crystal & symmetry & system & functional & result \\
\hline
CrNb2CN2 & Immm & (001) surface, 9.2 Å film & PBEsol & surface energy 2.0 J/m2 \\
CrCl3 & C2/m & sheet, 1 layer & rev-vdW-DF2 & largest spin moment on one atom 2.843 μB \\